Calculated properties

r²SCAN on HSE06 geometries run on wurtzite GaN, Mn-vacancy pair (Mn_Ga–V_Ga), charge +2, spin 5/2, about Cs symmetry, nucleus: Mn with 4 N at 1.68 to 1.87 Å, part of the defect and with the most spin (remark: a state with opposed spins is lower; the ground state is unsure) finished: net spin on the atom (in its Voronoi cell) = 1.959 electrons